DFT results

otherwise clean Si(001)-2×1, with its top layer of Ge, reaction CH2CH(CH3)2* → H* + CH2C(CH3)2(g) (β-hydride elimination; the group's β H atom goes to a surface Ge atom that is two bonds from its site) at the two atoms of one dimer (Ge-CH2CH(CH3)2 and Ge-H), 2.36 nm² cell; r2SCAN+rVV10; outward dipole moment of the cell at the transition state relative to the unreacted surface 0.51 e Å; Hirshfeld (stockholder) charge of the reacting H atom in the transition structure -0.06 e